* enargite Cu3AsS4, ion: Cu, by: vacancy: the learned potential PET-MAD (on structures that it relaxed and DFT didn't) copper vacancy migration energy Em (machine-learning interatomic potential) 0.88 eV, Em(V_Cu) for 3D percolation (MLIP) 0.89 eV
* RbCu4S3 (P4/mmm), ion: Cu, by: vacancy, directions: 1: a learned potential (on structures that it relaxed and DFT didn't) copper vacancy migration energy Em (machine-learning interatomic potential) 0.28 eV